Calculated properties

Within HSE06+D3(BJ), SbAsO2F2 [P1] (remark: doubtful: it includes the strain energy of another functional's geometry) is found to have a ΔH_mix relative to AsOF (P21) and SbOF (P21) of -4.734 meV/atom.